Task: estimate the DFT (r2SCAN) result for NpKRbF6 [No. 163].
Answer: net magnetic moment 0.00 μB/atom

Task: estimate the r²SCAN+U+rVV10 result for RbTlFeBr4 [P21].
Answer: net magnetic moment 0.00 μB/atom

Task: estimate the r²SCAN+U result for K2Fe(SO4)2·6H2O Tutton salt.
Answer: net magnetic moment 0.13 μB/atom

Task: estimate the DFT (r2SCAN) result for InZr3N [No. 2].
Answer: net magnetic moment 0.10 μB/atom

Task: estimate the DFT (r2SCAN) result for CrMoB2 [No. 38].
Answer: net magnetic moment 0.00 μB/atom

Task: estimate the r²SCAN+U result for CsNaFe9P6O24F2 [No. 2].
Answer: net magnetic moment 0.00 μB/atom

Task: estimate the DFT (r2SCAN) result for CoTi4Sb2 [No. 140].
Answer: net magnetic moment 0.00 μB/atom

Q: What does DFT (r2SCAN) give for GaRhV [No. 189]?
A: The net magnetic moment is 0.00 μB/atom.